Pd2Al3 [P-3m1], cleavage on the (10-10) plane, D513 structure, cut between atomic planes 1.22 Å apart, with Al outermost on one side and Pd and Al on the other, reconstructed in a cell of 5.16 × 8.43 Å | r2SCAN+rVV10 on r2SCAN geometries (remark: not checked against measurements) | relaxed work of separation W_sep for the lowest-energy structure found with r2SCAN (both surfaces combined): 3.48 J m-2
cubic molybdenum [Im-3m], (100) cleavage with Ta replacing Mo atoms at the fracture plane, 2.52 Ta atoms/nm² (1 per 4 primitive surface cells), charge-neutral supercell, cleaved between atomic layers 1.58 Å apart | RPBE on rescaled r2SCAN geometries (remark: not checked against measurements; may be of another magnetic state) | ideal work of separation to form two relaxed surfaces: 6.06 J m-2
orthorhombic iridium monosilicide [Pnma], cleavage fracture on (100) planes, MnP structure type (b < a < c), stepped cut, surface cell 6.50 × 7.06 Å, γ = 63° | r2SCAN+rVV10 on r2SCAN geometries (remark: not checked against measurements) | relaxed work of separation W_sep for the lowest-energy structure found with r2SCAN (both surfaces combined): 5.85 J m-2
TaN [P-62m], cleavage on the (10-10) plane, ε-phase structure, with a stepped cut in a cell of 2.91 × 10.40 Å | RPBE on rescaled r2SCAN geometries (remark: not checked against measurements; may be of another magnetic state; may depend on the slab's thickness) | relaxed work of separation W_sep for the lowest-energy structure found with r2SCAN (both surfaces combined): 5.16 J m-2
hexagonal yttrium [P6_3/mmc], cleavage fracture on (10-10) planes, cleaved between atomic layers spaced 2.13 Å apart | r2SCAN+rVV10 on r2SCAN geometries (remark: not checked against measurements) | Griffith work of fracture after relaxation in a 1×1 in-plane cell (both fracture surfaces together): 2.30 J m-2 | rigid W_sep (both faces together, unrelaxed): 2.38 J m-2 | critical stress σc for rigid cleavage, estimated at the r²SCAN peak-stress opening: 9.48 GPa
Ir3Ta [Pm-3m], cleavage on the (100) plane, L12 structure, cut between atomic planes 1.95 Å apart, with Ir and Ta outermost on one side and Ir on the other | RPBE on rescaled r2SCAN geometries (remark: not checked against measurements) | Griffith work of fracture after relaxation in a 1×1 in-plane cell (both fracture surfaces together): 6.08 J m-2 | rigid W_sep (both faces together, unrelaxed): 6.34 J m-2 | critical stress σc for rigid cleavage, estimated at the r²SCAN peak-stress opening: 44.2 GPa